Compound & Case & Theory & Remark & Initial-state N 1s binding-energy shift (relative to the mean line inside the Al0.25Ga0.75N) [eV] \\
\hline
Si$_3$N$_4$ on the polar planes of Al$_{0.25}$Ga$_{0.75}$N & model's only N atom bonded to three Ga in the Al0.25Ga0.75N in a stack & PBEsol on HSE06 geometries & atoms' shifts narrowly missed their lab check; one small model of the interface & -0.53 \\